First-principles data

With LDA, we obtain for the V_S× defect (site 1 of 2) in monoclinic MnPS₃ (manganese phosphorus trisulfide) in C2/m (30-atom supercell) a calculated max. energy gap near E_F of 0.841 eV and a calculated HOMO-LUMO gap of 0.841 eV. Experimentally, undoped MnPS3 (monoclinic, C2/m) has an optical gap of 3.0 eV.
Calculations on SnGeO4 in Pmn21 with r2SCAN yield a calculated max. energy gap near E_F of 1.710 eV and a calculated HOMO-LUMO gap of 1.710 eV.
With PBEsol, we obtain for rhombohedral Ba₃Mn₂O₈ (barium manganate(V)) in R3̄m a calculated max. energy gap near E_F of 1.337 eV and a calculated HOMO-LUMO gap of 0.976 eV.
Calculations on trigonal In₂Ga₂Se₃Te in P3m1 with HSE06 yield a calculated max. energy gap near E_F of 1.004 eV and a calculated HOMO-LUMO gap of 1.004 eV.